Simulation summary

TaNi3Pd3Al [Fmm2] was studied in r²SCAN, where its density equals 11.00 g/cm³, its mean distance to the nearest neighbour equals 2.615 Å, its lattice constant a equals 7.514 Å, its lattice constant b equals 7.531 Å, its lattice constant c equals 15.01 Å and its mean distance from Pd to its 12 nearest neighbours equals 2.662 Å.
Within GGA-PBEsol, a (101) film of TaRu5Si4 (about 9 Å thick (on the ordered crystal's own axes)) is found to have a density of states within about 0.2 eV of the Fermi level of 0.508 states/eV per atom.
Within HISS, SrUSe2O8 [P-1] is found to have a computed widest gap near the Fermi level of 4.702 eV and a computed gap between filled and empty levels of 4.702 eV.
Within HSE06+D3(BJ), a 2D slab of NbTi2Sn2S10 (niobium titanium tin sulfide) [C2/m, No. 12] (1 layer) is found to have a density of states within about 0.2 eV of the Fermi level of 0.109 states/eV per atom.
Ta4Nb2Si2C7P [Cm, No. 8] (middle pair) was studied in GGA-PBEsol (remark: doubtful: the cells may differ in a second way, such as a distortion that only some of them made, so their differences needn't come from the stated change), where its interaction energy of the pair (negative for attraction) equals -2.583 eV.
Within GGA-PBEsol, V_Te^0 in a sheet of InTe (indium telluride) (36-atom cell) is found to have an electron affinity of 4.6 eV.
Within LAK, a (100)-oriented surface of Pb3S2Se [Immm, No. 71] (10.5 Å film) is found to have an electron affinity of 4.1 eV.
Within PET-OMat-S (machine-learned potential), Mg_Cu^0 (site 3 of 3) in intermetallic Mg4IrCu3 [P4/mmm, No. 123] (32-atom cell, from the pure elements) is found to have a defect formation energy of 0.7 eV.
Al_Hg (site 1 of 2) in CdHgSe2 (cadmium mercury selenide) [P1, No. 1] (1 in 8) was studied in r2SCAN+rVV10, where its substitution energy equals -1.2 eV.
Within r²SCAN, a (010)-oriented surface of Pb2Sn2SeTe3 [C2/m, No. 12] (11.1 Å film) is found to have a mean distance to the nearest neighbour of 2.983 Å, a distance between the film's outermost nuclei of 9.211 Å and a shortest distance between two atoms of 2.772 Å.
Within HSE, W_Mo (site 2 of 3) in intermetallic NbVMo6 [P4/mmm, No. 123] (1 in 24) is found to have a density of states within about 0.4 eV of the Fermi level of 0.410 states/eV per atom.
A (001)-oriented surface of intermetallic RuIr [Pmma, No. 51] (4.7 Å film) was studied in r2SCAN+rVV10, where its work function equals 5.4 eV.
Cd substituting for Mg (next to 4 Mg and 12 Ni) in Mg3YNi8 [R3m] (1 in 12) was studied in HSE, where its density of states within about 0.4 eV of the Fermi level equals 0.580 states/eV per atom.
A (100)-oriented surface of ZrRu2Si2 (zirconium ruthenium silicide) [I4/mmm, No. 139] (4.1 Å film) was studied in r²SCAN, where its density of states within about 0.2 eV of the Fermi level equals 0.975 states/eV per atom.
Within HSE, Ta substituting for Ti (next to 2 Au, 6 Ga and 4 Ti) in Ti6AuGa5 [Immm] (1 in 18) (remark: doubtful: it includes the strain energy of another functional's geometry) is found to have a substitution energy of 0.4 eV.
Within HSE, a thin (101)-oriented layer of intermetallic FePt4Pd (about 11 Å thick) (remark: doubtful) is found to have a work function of 5.0 eV.
Within r2SCAN+D3(BJ), S_W^0 (next to 6 S) in WSTe [P-6m2, No. 187] (24-atom cell, from the pure elements) is found to have a defect formation energy of 4.8 eV.
Within GAM, Y3RhIn3Ge2 (yttrium rhodium indium germanide) [P-62m, No. 189] is found to have a density of states within about 0.4 eV of the Fermi level of 0.378 states/eV per atom.
A (010)-oriented surface of Tl4SSe [C2/m, No. 12] (6.5 Å film) was studied in HSE, where its computed smallest direct gap equals 1.160 eV.
Within rVV10, a (110) film of MgF2 (about 10 Å thick, with Br for the outermost F) is found to have a computed band gap of 0.8 eV.
Within GGA-PBEsol, intermetallic FePt2Zn [P4/mmm, No. 123] is found to have a volume of 14 Å³ per atom.
Within r²SCAN, V_Pd^0 (site 1 of 2) in intermetallic MgPd3Au12 [P4/mmm, No. 123] (32-atom cell) is found to have a density of states within about 0.4 eV of the Fermi level of 0.299 states/eV per atom.
Within HISS, a 2D slab of Re2SSe2Te [P-1, No. 2] (1 layer) is found to have a computed smallest direct gap of 2.163 eV and a hole mass (harmonic mean over directions) of 0.740 m_e.
Within r²SCAN, intermetallic Nb2Sn3Pb [Fdd2, No. 43] is found to have a mean distance from Pb to its 15 nearest neighbours of 3.402 Å.